an adatom of C on free-standing monolayer phosphorene
functional: rev-vdW-DF2
remark: the same atoms are lower as another defect; such values missed their lab check
transition level ε(1+/0) measured from the VBM: -0.23 eV
transition level ε(1+/0) measured down from the CBM: 1.01 eV
(+1/0) charge transition level relative to the vacuum level: -5.38 eV
transition level ε(0/1-) measured from the VBM: 0.61 eV
transition level ε(0/1-) measured down from the CBM: 0.17 eV
(0/-1) charge transition level relative to the vacuum level: -4.54 eV

gaseous WOBr2, 10 Pa in 100 Pa of N2
functional: unimolecular rate theory on CCSD(T)//PBE0-D3(BJ)
remark: the same calculation in ωB97M-V missed its lab check on main-group rates; a ground state's spin is unsure
log10 of the upper limit to the total single-step unimolecular decomposition rate in s⁻¹ at 100 °C: -39.6
log10 of the upper limit to the total single-step unimolecular decomposition rate in s⁻¹ at 200 °C: -28.6
log10 of the upper limit to the total single-step unimolecular decomposition rate in s⁻¹ at 300 °C: -21.5
log10 of the upper limit to the total single-step unimolecular decomposition rate in s⁻¹ at 400 °C: -16.6

CH3CH(CH3)OH(ads) → CH3CH(CH3)O(ads) + H(ads) on the Cu(111) surface
functional: RPBE//rev-vdW-DF2
remark: the reactant is unbound in this method, so this means little
reaction barrier measured from the adsorbed reactant: 1.33 eV

a-In–Ga–Zn–O with cation ratio In:Ga:Zn = 1:4:1, In atom (bonded to 6 O; 2.71 Å from the defect) at interstitial H (charge +1; as a hydroxyl; nearest metals Ga at 2.5 Å, In at 2.7 Å, Ga at 2.8 Å, In at 3.1 Å and Ga at 3.2 Å)
functional: r2SCAN
remark: such values missed their lab check, which had only other elements; a learned potential made the glass
¹¹⁵In quadrupolar coupling constant C_Q: 136 MHz
quadrupolar asymmetry parameter ηQ: 0.84

amorphous HfO2 with 6.7 OH per 100 Å² of surface, reaction Ru(C6H6)(chd) → Ru(C6H6)* + chd (Ru(C6H6)(chd) = (benzene)(1,3-cyclohexadiene)ruthenium), 1.19 nm² cell, gas at 10 Pa
functional: transition-state theory on HSE06-D3(BJ)//r2SCAN+rVV10
remark: r2SCAN+rVV10 missed its lab check on sticking probabilities; a higher saddle may lie on the way; a lower path may exist; a structure isn't fully relaxed; crowded by its periodic images; one patch of a glass that a learned potential made; the saddle covers only part of the step; the saddle may be that of another motion; with estimated vibrations
log10 of the rate constant from the adsorbed state in s⁻¹ at 250 °C: -15.9

α-cristobalite SiO2(101) with 4.9 single silanols per nm², N atom (bonded to 3 C and Al) of intact adsorbed AlH3(NEtMe2), coverage 0.61 per nm²
functional: PBEsol ΔSCF on r2SCAN+rVV10 geometries
remark: its lab check passed, but had no case like this
N 1s core-electron binding energy (CEBE) from the adsorbate-free substrate's vacuum level on a scale anchored to one measured line: 405.95 eV

free-standing wz-AlN(0001) (bulk space group P6_3mc, thickness of 2 cation layers), 2×2 cell, with 3 × (F⁻ added on the positive face and H⁺ added on the negative face) per 33 Å² cell
functional: HSE06 on r2SCAN+rVV10 geometries
remark: not checked against measurements; sensitive to the arrangement of H; the k-mesh can miss a band edge
ionization energy I at the face with positive polarization charge: 9.38 eV
ionisation energy at the polarisation's negative face: 4.80 eV
electron affinity of the positive polar surface: 5.42 eV
EA (negative polar face): 0.85 eV
theoretical bandgap (counting any surface states): 3.95 eV

nitrogen atom in an interstitial hole at the Σ5 (310)[001] symmetric tilt coincidence-site-lattice boundary in CsCl-structure NiAl, one solute atom per 0.78 nm²
functional: PBEsol
remark: not checked against measurements
Δ(2γ_int) per solute atom in the Rice-Wang model, solute in the as-cleaved position (negative = embrittling): -0.37 eV

amorphous InGaZnO4, O atom (bonded to 1 Ga and 3 Zn; 3.66 Å from the defect) at interstitial H (charge -1; as a hydroxyl; nearest metals Zn at 2.6 Å, Zn at 2.7 Å, In at 2.7 Å, In at 2.9 Å and Zn at 3.4 Å)
functional: r2SCAN
remark: not checked against measurements; a learned potential made the glass; it may ionize in a larger cell; metals trap two of the electrons, and in HSE06 such forms are almost never as stable as charge +1; without the cell's charged background, about 0.2 eV higher per unit of positive charge; with the core hole its sign may differ
O 1s binding energy shift in the initial-state approximation, relative to the O mean in the pristine film: 0.81 eV
change in the atom's initial-state O 1s binding energy on introducing the defect: 0.03 eV

the reaction NH3* + I* → NH2* + HI* on Ru/Si-terminated CsCl-type RuSi(110)
functional: rev-vdW-DF2
breaking N-H bond distance at the TS: 1.85 Å
H-I separation at the saddle point for the nascent bond: 1.71 Å
ν‡ (magnitude of the imaginary frequency, fixed slab): 294 cm-1
net QTAIM charge on the adsorbate in the transition state: -0.50 e
ZPE(TS) − ZPE(reactant state): -0.19 eV

F atom elimination from AsFBr2 upon gas-phase electron capture to leave the AsBr2⁻ anion
functional: ωB97M-V//ωB97X-D3(BJ)
remark: not checked against measurements; a ground state's spin is unsure
thermodynamic threshold energy at 0 K: 2.51 eV

SiCl2F2* dissociation to SiClF2* + Cl* on the CoSi(100) surface exposing both Co and Si
functional: rev-vdW-DF2
remark: not checked against measurements; an adsorbed state has a lower form, perhaps behind a barrier
ΔrE for separately adsorbed species: -1.13 eV

gas-phase dissociative ionization e⁻ + TiMeF2 → TiF2 + CH3⁺ + 2 e⁻
functional: ωB97M-V//ωB97X-D3(BJ)
remark: not checked against measurements
thermodynamic threshold energy at 0 K: 12.50 eV

gas-phase dissociative ionization e⁻ + WEtF5 → WF5 + C2H5⁺ + 2 e⁻
functional: ωB97M-V//ωB97X-D3(BJ)
remark: not checked against measurements
thermodynamic threshold energy at 0 K: 9.84 eV

gas-phase reaction Ga(NEt2) → Ga(NHEt) + C2H4
functional: ωB97M(2)//PBE0-D3(BJ)
remark: not checked against measurements
ΔrH(298 K): 80.6 kJ mol⁻¹

Co(0001) (clean surface), Si atom (in C3H9Si; bonded to 3 C, and to 3 Co of the surface) of reacted SiHMe3 (split into C3H9Si (on Co) and H (on Co)), coverage 1.19 per nm²
functional: r2SCAN on r2SCAN+rVV10 geometries
remark: other products may be lower
ground-state partial charge on Si from Bader analysis: 2.00 e
Si Bader charge (core-hole state, incl. hole charge): 1.10 e
Bader electrons gained by the adsorbate upon core-hole creation (overestimates the charge transfer): 0.84

H2O adsorbate on Si(111) with a complete Si–CH3 termination layer, coverage 0.87 per nm², intact
functional: RPA@PBEsol//r2SCAN+rVV10
remark: not checked against measurements
adsorption energy, negative when adsorption is favourable: -0.07 eV

aqueous cleavage of the In-N bond of [In(OH)3-NH2]⁻ (a cluster model of InN in an alkali) by HF with H3O⁺, 3 further explicit waters, etchant at 1 mol/L, its parts already together, a path on which the metal first binds the new group
functional: r2SCAN-D4/SMD//B3LYP-D4
remark: this method missed its lab check; the change with temperature is unreliable; the metal has fewer neighbors than in many solids, so may react far more easily than its film; the metal may hold too few waters; ωB97M-V's barriers on metals are below measured ones
log10(k_Eyring/s⁻¹) per bond at 80 °C with 1 mol/L pre-associated etchant: 5.6

reaction AlH2(acac)* → AlH(acac)* + H* on Ni(111), acac: acetylacetonate
functional: optB88-vdW//rev-vdW-DF2
remark: the same calculation in rev-vdW-DF2 missed its lab check
transition-state level on the energy profile, with the gas-phase reactant as zero: -2.07 eV

borophosphosilicate glass (Si28B6P4O75, B:P:Si = 3:2:14), reaction P-O + NH3 → P-NH2 + H-O of one molecule with one P-O bond, at one 1.58 Å bond picked as typical, with the attacked P bonded to 4 O, and the leaving O to 1 B and 1 P at an angle of 140° to the bond
functional: PBE0-D3(BJ) on r2SCAN+rVV10 geometries
remark: barely checked against measurements; the glass is a bond-switching model; other bonds change too; probably about 0.2 eV too low, to judge by coupled cluster on molecules; includes the molecule's move from another atom, where it may react more easily
reaction barrier measured from the molecule's most stable state beside the bond: 2.50 eV

the reactant complex of the gas-phase reaction Al(CH3)3 + Si(OCH3)(OSiH3)3 → Al(OSi(OSiH3)3)(CH3)2 + C2H6, singlet; second reactant: a molecular model of a methoxy group; surface modeled: silica
functional: ωB97X-D3(BJ)
scissile Al–C bond distance: 1.98 Å
bond order (Mayer) of the Al–C bond broken on going from reactants to products: 1.08
scissile C–O bond distance: 1.45 Å
bond order (Mayer) of the C–O bond broken on going from reactants to products: 0.82
separation of the aluminum and oxygen atoms between which the reaction forms a bond: 2.01 Å
MBO(Al–O) for the bond formed during the reaction: 0.38

amorphous In-Ga-Zn oxide (In:Ga:Zn = 2:1:1), O atom (bonded to 2 In and 1 Ga; 3.70 Å from the defect) at interstitial H (charge +1; as a hydroxyl; nearest metals Ga at 2.4 Å, In at 2.7 Å, In at 2.8 Å, Ga at 2.9 Å and Zn at 3.0 Å)
functional: LAK on r2SCAN geometries
remark: such values missed their lab check; a learned potential made the glass
¹⁷O C_Q: 4.74 MHz

O vacancy in the interfacial region of orthorhombic Hf0.5Zr0.5O2(100) on amorphous SiO2, 1.8 Å into the orthorhombic Hf0.5Zr0.5O2 from interface 2, total charge +1, reaction: H in the O vacancy → the vacancy + H on a nearby anion
functional: HISS
remark: one path at one site in one model; an end point may not be fully relaxed; may include a change elsewhere in the stack; not checked against measurements
activation energy of the reverse reaction: 1.11 eV

Hf0.5Zr0.5O2 in the monoclinic P21/c phase with cation-site fractions of 6.25% La and 3.12% Ti and a compensating O-site vacancy fraction of 1.56%, stress-free, one quasi-random Zr15Hf14La2TiO63 cell
functional: r2SCAN+rVV10
effective coordination number of La: 6.6
average bond distance of La to its bonded neighbors: 2.372 Å
effective coordination number of Hf: 6.6
average bond distance of Hf to its bonded neighbors: 2.127 Å
effective coordination number of Zr: 6.6
average bond distance of Zr to its bonded neighbors: 2.141 Å

the gas-phase reaction CHCCHCCHCHO → CHCCHCCH + HCO
functional: a collision-limit estimate on CCSD(T)//PBE0-D3(BJ) with Lindemann falloff
remark: not checked against measurements
log10 of an upper bound on the rate constant in s⁻¹ at 300 °C, in 100 Pa of N2: -7.6

reduction half-reaction [VOF(H2O)4]⁺ + H⁺ + e⁻ ⇌ [VF(OH)(H2O)4]⁺ in aqueous solution
functional: ωB97M-V/SMD//B3LYP-D4 with no outer waters
remark: this method missed its lab check; the method's mean absolute error on like measurements is 0.49 V
standard electrode potential relative to the standard hydrogen electrode (SHE): 0.63 V

bare Ru(0001) slab, reaction Mo(NtBu)2(NMe2)2 → C12H29MoN4* + H* (by C-H scission; Mo(NtBu)2(NMe2)2 = bis(tert-butylimido)bis(dimethylamido)molybdenum), 1.57 nm² cell, gas at 10 Pa
functional: transition-state theory on rev-vdW-DF2//r2SCAN+rVV10
remark: this method missed its lab check on sticking probabilities; with estimated vibrations
log10 of the site-normalized net reaction rate in s⁻¹ at 150 °C, with competing channels neglected: 4.2
log10 of the site-normalized net reaction rate in s⁻¹ at 250 °C, with competing channels neglected: 4.1
log10 of the site-normalized net reaction rate in s⁻¹ at 350 °C, with competing channels neglected: 4.1
log10 of the site-normalized net reaction rate in s⁻¹ at 450 °C, with competing channels neglected: 4.0

surface step TiHI3* + H* ⟶ TiI3* + H2* on Al3Ti(110) terminated by Al
functional: rev-vdW-DF2
remark: this method missed its lab check; the saddle is only one stage's, and another may be higher; DFT didn't follow the whole path
transition-state energy relative to the separately adsorbed reactants: 0.87 eV

Rh(111) (clean surface), S atom (bonded to 3 Rh of the surface) of reacted H2S (split into S (on Rh) and 2 × H (on Rh)), coverage 1.01 per nm²
functional: r2SCAN ΔSCF on r2SCAN+rVV10 geometries
remark: other products may be lower
S 2p3/2 core-level binding energy relative to EF (calibrated against one experimental peak): 161.64 eV

surface-fluorinated β-Ga2O3(010), 11.6 F nm⁻², reaction Ga(acac)2* + F* → Ga vacancy + GaF(acac)2(g) at a top Ga atom (originally bonded to 3 F and 2 O), 1.37 nm² cell
functional: rev-vdW-DF2//r2SCAN+rVV10
remark: not checked against measurements; a state may be metastable; the surface is metastable, as it has a lower form
energy change on desorption of the etch product: 4.07 eV

bare W(110) slab, reaction Hf(MeCp)2Me(OMe) → Hf(MeCp)2(OMe)* + Me* (Hf(MeCp)2Me(OMe) = methoxo(methyl)bis(methylcyclopentadienyl)hafnium) at a full inhibitor layer of acetylacetone (enol) (bound by Hacac → C5H7O2* + ½ H2; 2.7 per nm²), less one molecule per cell,, 1.48 nm² cell
functional: optB88-vdW//r2SCAN+rVV10
remark: not checked against measurements
adsorbed-product state energy with respect to the isolated reactants: -0.22 eV

gas-phase ligand exchange between NbBr5 and Zn(C2H5)2 to form Nb(C2H5)Br4 and Zn(C2H5)Br
functional: ωB97X-D3(BJ)
S(products) − S(reactants) at 298 K and 1 bar: 2.0 J/(mol K)
ΣZPE(products) − ΣZPE(reactants): 3.2 kJ mol⁻¹